First-principles data

Compound; Space group; System; Functional; Surface energy [J/m²]
hexagonal Sc3RhAl3Sn2(10-10); P-62m; 12.0 Å thick; DFT-r2SCAN; 1.12